Computed values

At the DFT-r2SCAN level, hexagonal Y3Hf3CoTe2 (P-62m) shows a shortest Hf–Co bond length of 2.62 angstrom and a shortest Y–Te bond length of 3.13 angstrom.
At the DFT-r2SCAN level, rhombohedral Ho3Pt4 (R-3) shows a shortest Ho–Pt bond length of 2.83 angstrom and a shortest Pt–Pt distance of 2.84 angstrom.
At the r2SCAN+U level, rhombohedral VWF6 (R-3) shows a shortest W–F bond length of 1.99 angstrom and a shortest V–F bond length of 2.05 angstrom.
At the DFT-r2SCAN level, tetragonal BaSr2CaNi (P4/mmm) shows a shortest Ca–Ni bond length of 2.92 angstrom, a shortest Sr–Ni bond length of 3.02 angstrom and a shortest Ba–Sr bond length of 4.20 angstrom.
At the DFT-r2SCAN level, orthorhombic Np2Rh3Ir3 (Pmmm) shows a shortest Np–Ir bond length of 2.84 angstrom, a shortest Np–Rh bond length of 2.84 angstrom and a shortest Rh–Ir bond length of 2.84 angstrom.
At the DFT-r2SCAN level, orthorhombic Sc6RhPd5 (Cmmm) shows a shortest Sc–Rh bond length of 2.81 angstrom and a shortest Sc–Pd bond length of 2.83 angstrom.
According to r2SCAN+rVV10, rhombohedral Cs2Rb3CuSb2 (R-3m) has a shortest Cu–Sb bond length of 2.49 angstrom, a shortest Rb–Sb bond length of 3.66 angstrom, a shortest Cs–Cu bond length of 3.67 angstrom and a shortest Rb–Rb distance of 3.87 angstrom.
According to r2SCAN+rVV10, tetragonal TeClF3 (P4_1) has a shortest Te–F bond length of 1.86 angstrom and a shortest Te–Cl bond length of 2.31 angstrom.
According to DFT-r2SCAN, monoclinic Sc8ZnC4 (C2/m) has a shortest Sc–C bond length of 2.25 angstrom and a shortest Sc–Zn bond length of 3.23 angstrom.
At the DFT-r2SCAN level, monoclinic FeCo4Ga (C2/m) shows a shortest Co–Co distance of 2.38 angstrom, a shortest Fe–Co bond length of 2.46 angstrom and a shortest Co–Ga bond length of 2.49 angstrom.
At the r2SCAN+rVV10 level, orthorhombic CsMgPuS3 (Cmcm) shows a shortest Mg–S bond length of 2.40 angstrom, a shortest Pu–S bond length of 2.81 angstrom and a shortest Cs–S bond length of 3.55 angstrom.
According to DFT-r2SCAN, monoclinic CsK2ZnF6 (P2_1/c) has a shortest Zn–F bond length of 1.91 angstrom, a shortest K–F bond length of 2.58 angstrom and a shortest Cs–F bond length of 2.78 angstrom.
According to r2SCAN+U, LaTiSiO5 (C2/c) has a shortest Si–O bond length of 1.64 angstrom, a shortest Ti–O bond length of 1.89 angstrom and a shortest La–O bond length of 2.35 angstrom.
At the DFT-r2SCAN level, monoclinic ZrMnAu6 (C2/m) shows a shortest Au–Au distance of 2.87 angstrom, a shortest Mn–Au bond length of 2.87 angstrom and a shortest Zr–Au bond length of 2.91 angstrom.
At the DFT-r2SCAN level, Pt6GaSi (I-42m) shows a shortest Pt–Si bond length of 2.40 angstrom and a shortest Pt–Ga bond length of 2.53 angstrom.
At the DFT-r2SCAN level, monoclinic Mn2AuN (P2_1/m) shows a shortest Mn–N bond length of 2.02 angstrom and a shortest Mn–Au bond length of 2.75 angstrom.
According to DFT-r2SCAN, monoclinic Zr5Co4 (C2/m) has a shortest Co–Co distance of 2.35 angstrom and a shortest Zr–Co bond length of 2.50 angstrom.
According to DFT-r2SCAN, triclinic K2AgCr2O8·2H2O (P-1) has a shortest O–H bond length of 0.99 angstrom, a shortest Cr–O bond length of 1.61 angstrom, a shortest Ag–O bond length of 2.12 angstrom and a shortest K–O bond length of 2.74 angstrom.
At the DFT-r2SCAN level, monoclinic ZnTi9S16 (Pc) shows a shortest Zn–S bond length of 2.29 angstrom and a shortest Ti–S bond length of 2.36 angstrom.
At the DFT-r2SCAN level, tetragonal Pd5Au4In (P4/mmm) shows a shortest Pd–Au bond length of 2.76 angstrom and a shortest Pd–In bond length of 2.76 angstrom.
According to r2SCAN+U, tetragonal Ba3Ta4MoO15 (P4/mbm) has a shortest Ta–O bond length of 1.89 angstrom, a shortest Mo–O bond length of 1.98 angstrom and a shortest Ba–O bond length of 2.79 angstrom.
According to r2SCAN+rVV10, C10H16 (P-421c) has a shortest C–H bond length of 1.10 angstrom.
At the r2SCAN+rVV10 level, CsRbSiSe3 (C2/m) shows a shortest Si–Se bond length of 2.22 angstrom, a shortest Rb–Se bond length of 3.42 angstrom and a shortest Cs–Se bond length of 3.52 angstrom.
At the r2SCAN+U level, triclinic RbFeSbF6 (P1) shows a shortest Fe–F bond length of 1.91 angstrom, a shortest Sb–F bond length of 2.01 angstrom and a shortest Rb–F bond length of 2.78 angstrom.
At the r2SCAN+rVV10 level, tetragonal TlCuMnTe2 (I-4m2) shows a shortest Cu–Te bond length of 2.68 angstrom, a shortest Mn–Te bond length of 2.68 angstrom and a shortest Tl–Te bond length of 3.60 angstrom.
According to DFT-r2SCAN, Sc2Pt4GaSi (Amm2) has a shortest Pt–Si bond length of 2.47 angstrom, a shortest Pt–Ga bond length of 2.53 angstrom, a shortest Sc–Ga bond length of 2.85 angstrom and a shortest Sc–Si bond length of 2.85 angstrom.
According to DFT-r2SCAN, hexagonal CuSb (P6_3/mmc) has a shortest Cu–Cu distance of 2.55 angstrom and a shortest Cu–Sb bond length of 2.73 angstrom.
At the r2SCAN+rVV10 level, Cs3AlTe3 (P21/c) shows a shortest Al–Te bond length of 2.60 angstrom and a shortest Cs–Te bond length of 3.67 angstrom.
At the r2SCAN+U level, CsCu2F5 (P21/c) shows a shortest Cu–F bond length of 1.86 angstrom and a shortest Cs–F bond length of 2.94 angstrom.
According to DFT-r2SCAN, rhombohedral CoPd2Ag (R-3m) has a shortest Co–Pd bond length of 2.60 angstrom and a shortest Ag–Ag distance of 2.76 angstrom.
At the DFT-r2SCAN level, tetragonal RbK2PaF8 (I-4m2) shows a shortest Pa–F bond length of 2.22 angstrom, a shortest K–F bond length of 2.73 angstrom and a shortest Rb–F bond length of 2.77 angstrom.
According to DFT-r2SCAN, orthorhombic BaRhAs2 (Cmcm) has a shortest Rh–As bond length of 2.47 angstrom and a shortest Ba–As bond length of 3.40 angstrom.